Computed values

Task: estimate the TASK result for the P-on-C substitutional center near the interface of SiO₂ with the polar basal planes of 4H-SiC (1.2 Å into the 4H-SiC from interface 1, the Si face, (0001), of 4H-SiC against SiO2, at a site bonded to 4 Si) (remark: one site in one model; one charge is only metastable; includes a wider rearrangement of the stack; its depth differs with its charge; the same calculation in HSE06 missed its lab check).
Answer: Fermi level above the 4H-SiC VBM at which charge states +1 and -1 have equal formation energy 3.60 eV